Computed values

a-Ga-Zn-O (cation ratio Ga:Zn = 1:2), O atom (neighbours Ga at 1.94 Å (which has 4 O), Zn at 1.99 Å (4 O), Zn at 2.04 Å (3 O), Ga at 2.10 Å (5 O); 2.61 Å from the defect) at interstitial H (charge -1; as H on metal; nearest metals Zn at 1.6 Å, Zn at 1.7 Å, Ga at 2.5 Å, Zn at 2.9 Å and Zn at 2.9 Å); HSE06 ΔSCF on r2SCAN geometries (remark: not checked against measurements; a learned potential made the glass; usually not the lowest form at this charge; includes a lasting rearrangement of the glass; without the cell's charged background, about 0.2 eV higher per unit of positive charge); O 1s core-level binding energy shift relative to the O average in the defect-free film: 0.30 eV
bare (110) face of GaAs, O atom (bonded to Ru, and to As and Ga of the surface) of intact adsorbed RuO4, at a coverage of 0.74/nm²; r2SCAN ΔSCF on r2SCAN+rVV10 geometries (remark: not checked against measurements; partly dissociated, with a bond stretched by over 18%; a bond of the surface opens; less sure, as electrons probably drifted into a level that the hole pulls down); O 1s binding energy shift relative to O bonded to Ru in gas-phase RuO4: -3.44 eV; final-state relaxation contribution to the O 1s chemical shift from oxygen bonded to ruthenium in the free RuO4 molecule: -2.31 eV
amorphous Ga2O3, O atom (neighbours Ga at 1.83 Å (which has 4 O), Ga at 1.93 Å (5 O), Ga at 1.97 Å (4 O); 3.03 Å from the defect) at an O vacancy (charge 0; the missing O was bonded to 3 Ga; nearest metals Ga at 1.4 Å, Ga at 1.7 Å, Ga at 2.3 Å, Ga at 3.3 Å and Ga at 3.4 Å); LAK ΔSCF on r2SCAN geometries (remark: not checked against measurements; a learned potential made the glass; includes a lasting rearrangement of the glass); O 1s core-level binding energy shift relative to the O average in the defect-free film: -0.54 eV
clean β-Si3N4(0001) surface, O atom (bonded to C; O-C 1.14 Å; one of 3 alike) of intact adsorbed Mo(CO)6, at a coverage of 0.67/nm²; r2SCAN ΔSCF on r2SCAN+rVV10 geometries (remark: not checked against measurements; the surface is metastable, as it has a lower form; at best metastable, as a reacted form is lower); core-level O 1s binding-energy shift relative to O bonded to C in gaseous hexacarbonylmolybdenum: -0.93 eV; initial-state part of the O 1s shift (relative to O bonded to C in gaseous hexacarbonylmolybdenum): 0.15 eV; final-state (screening) part of the O 1s shift (relative to O bonded to C in gaseous hexacarbonylmolybdenum): -1.08 eV
amorphous HfO2 sandwiched between two Pt(111) electrodes, O atom (bonded to 3 Hf at 2.00 to 2.15 Å; 2.8 Å from the defect's centre; 3.1 Å into the amorphous HfO2 from the electrode's outer plane) at interstitial N (0.9 Å outside the electrode's outer plane) in a stack; PBEsol ΔSCF on r2SCAN geometries (remark: atoms' shifts narrowly missed their lab check; one small model of the interface; the stack has a lower, rebuilt form; the shift's zero is unsure by a few tenths of an eV); ΔBE(O 1s) vs. the defect-free a-HfO2 average at 3–5.5 Å from the metal: -0.32 eV; initial-state term of ΔE_B(O 1s) relative to the mean E_B at 3–5.5 Å from the metal in defect-free amorphous HfO2: -0.17 eV; final-state binding-energy shift ΔE_final of O 1s w.r.t. the site average in pristine a-HfO2 at a distance of 3 to 5.5 Å from the metal: -0.15 eV
amorphous Al2O3 on amorphous InGaZnO4, O atom (bonded to 1 Al at 1.77 Å, 1 Ga at 1.94 Å and 1 In at 2.19 Å; 2.3 Å from the defect's centre; 0.2 Å into the amorphous InGaZnO4 from the interface) at an O vacancy (charge 0; 0.2 Å into the amorphous InGaZnO4 from the interface) in a stack; r2SCAN ΔSCF on HSE06 geometries (remark: atoms' shifts narrowly missed their lab check; one small model of the interface); O 1s binding energy shift with respect to the same atom without the defect: -0.12 eV
SiO2/Si(001) stack compressed biaxially by 1.5%, O atom (bonded to 2 Si at 1.59 Å with an angle of 164°; 5.7 Å from the defect's centre; 5.9 Å into the amorphous SiO2 from the other interface) at interstitial H (charge +1; 4.8 Å into the amorphous SiO2 from the interface) in a stack; HSE06 ΔSCF (remark: atoms' shifts narrowly missed their lab check; one small model of the interface); ΔBE(O 1s) vs. the interior mean of defect-free amorphous SiO2: 0.49 eV
a-In-Ga-O (cation ratio In:Ga = 3:1), O atom (neighbours Ga at 1.92 Å (which has 4 O), In at 2.21 Å (5 O), In at 2.32 Å (5 O), In at 2.48 Å (6 O); 3.15 Å from the defect) at an O vacancy holding one H (charge +1; as H on metal; the missing O was bonded to 2 In and 2 Ga; nearest metals Ga at 1.9 Å, In at 2.3 Å, Ga at 2.4 Å, In at 2.5 Å and Ga at 3.4 Å); HSE06 ΔSCF on r2SCAN geometries (remark: not checked against measurements; a learned potential made the glass; the structure isn't a minimum in HSE06; includes a lasting rearrangement of the glass; without the cell's charged background, about 0.2 eV higher per unit of positive charge); O 1s core-level binding energy shift relative to the O average in the defect-free film: 0.84 eV
a-In-Ga-O (cation ratio In:Ga = 2:1), O atom (of a hydroxyl; neighbours In at 2.12 Å (which has 6 O), In at 2.17 Å (6 O), In at 2.34 Å (6 O); H at 0.998 Å; 1.0 Å from the defect) at interstitial H (charge +1; as a hydroxyl; nearest metals In at 2.4 Å, In at 2.4 Å, In at 2.7 Å, Ga at 2.7 Å and Ga at 2.9 Å); r2SCAN ΔSCF (remark: a learned potential made the glass; without the cell's charged background, about 0.2 eV higher per unit of positive charge); O 1s core-level binding energy shift relative to the O average in the defect-free film: 1.42 eV
α-cristobalite SiO2(101) surface with 4.9 single silanol groups per nm², O atom (in HORu; bonded to H and Ru; accepting an H bond from O) of the adsorbed product of the step O-Ru(EtCp)* + H2O + H2O → O-Ru(OH)* + EtCpH + H2O (earlier: Ru(EtCp)(dmpd) binds at O-H and loses dmpd as Hdmpd; dmpd = 2,4-dimethylpentadienyl), at a coverage of 0.61/nm²; PBEsol ΔSCF on r2SCAN+rVV10 geometries (remark: not checked against measurements; the product may have lower forms); ΔE_B(O 1s) relative to O bound to 2 H in H2O(g): -2.04 eV
non-crystalline HfO2 layer over a non-crystalline InGa3Zn2O8 underlayer, O atom (bonded to 1 Ga at 1.90 Å, 1 Zn at 1.99 Å and 1 Hf at 2.03 Å; 3.1 Å from the defect's centre; 0.2 Å into the amorphous InGa3Zn2O8 from the interface) at a Ga vacancy with added 3 H (charge 0; 2.5 Å into the amorphous InGa3Zn2O8 from the interface) in a stack; r2SCAN ΔSCF on HSE06 geometries (remark: atoms' shifts narrowly missed their lab check; one small model of the interface); ΔBE(O 1s) vs. the interior mean of defect-free amorphous InGa3Zn2O8: -0.66 eV
amorphous mixed oxide of indium, gallium and zinc in the atomic proportions 1:3:6, O atom (neighbours Ga at 1.82 Å (which has 4 O), Ga at 1.83 Å (3 O), Zn at 2.08 Å (4 O); 2.69 Å from the defect) at an O vacancy holding one H (charge +1; as H on metal; the missing O was bonded to 2 Ga and 1 Zn; nearest metals Ga at 1.8 Å, Ga at 1.8 Å, Zn at 2.6 Å, Zn at 3.2 Å and Ga at 3.4 Å); LAK ΔSCF on r2SCAN geometries (remark: not checked against measurements; a learned potential made the glass; without the cell's charged background, about 0.2 eV higher per unit of positive charge); O 1s core-level binding energy shift relative to the O average in the defect-free film: 0.96 eV
hydroxyl-covered monoclinic HfO2(-111) with OH densities of 2.3 nm⁻² (terminal) and 2.3 nm⁻² (bridging), O atom (bonded to C) of intact adsorbed Co(CO)3(NO), at a coverage of 0.76/nm²; r2SCAN ΔSCF on r2SCAN+rVV10 geometries (remark: not checked against measurements; a bond of the surface opens); O 1s binding energy shift relative to O bonded to C in gas-phase Co(CO)3(NO): -1.73 eV; initial-state contribution to the O 1s core-level shift relative to O bonded to C in gas-phase Co(CO)3(NO): -0.50 eV; final-state relaxation contribution to the O 1s chemical shift from oxygen bonded to carbon in the free Co(CO)3(NO) molecule: -1.23 eV
amorphous Ga-Zn oxide (Ga:Zn = 2:1), O atom (neighbours Ga at 1.83 Å (which has 4 O), Ga at 1.88 Å (4 O), Ga at 1.94 Å (3 O); 3.88 Å from the defect) at an O vacancy holding one H (charge -1; as H on metal; the missing O was bonded to 2 Ga and 2 Zn; nearest metals Ga at 1.6 Å, Ga at 2.1 Å, Zn at 2.4 Å, Zn at 3.3 Å and Zn at 3.4 Å); HSE06 ΔSCF on r2SCAN geometries (remark: not checked against measurements; a learned potential made the glass; metals trap two of the electrons; includes a lasting rearrangement of the glass; without the cell's charged background, about 0.2 eV higher per unit of positive charge); O 1s core-level binding energy shift relative to the O average in the defect-free film: -0.15 eV
hydroxylated hexagonal La2O3(0001) surface at a coverage of 10.0 OH nm⁻², surface O atom (bonded to 3 La, and to Al of the adsorbate; 0.3 Å below the adsorbate-free surface's top heavy atom; one of 2 alike) beside the adsorbed product of the step O-H* + O-AlEt2* → (O)2AlEt* + C2H6 (earlier: AlEt3 monomer binds at O-H and loses Et as C2H6), at a coverage of 0.83/nm²; HSE06 ΔSCF on r2SCAN+rVV10 geometries (remark: its lab check passed, but had no case like this; one of several forms of this termination; the surface is metastable, as it has a lower form; the substrate's O line converged slowly; the product may have lower forms; a little less sure, as it converged slowly); oxygen 1s core-electron binding energy shift (ΔCEBE) from the same level in the substrate: 0.47 eV
amorphous mixed oxide of indium, gallium and zinc in the atomic proportions 1:2:1, O atom (of a hydroxyl; neighbours In at 2.20 Å (which has 5 O), In at 2.20 Å (6 O), Ga at 2.29 Å (5 O); H at 0.994 Å; 0.99 Å from the defect) at interstitial H (charge -1; as a hydroxyl; nearest metals In at 2.6 Å, In at 2.6 Å, Ga at 2.7 Å, Ga at 2.8 Å and Ga at 3.0 Å); LAK ΔSCF on r2SCAN geometries (remark: a learned potential made the glass; metals trap two of the electrons, and in HSE06 such forms are almost never as stable as charge +1; includes a lasting rearrangement of the glass; without the cell's charged background, about 0.2 eV higher per unit of positive charge); O 1s core-level binding energy shift relative to the O average in the defect-free film: 0.95 eV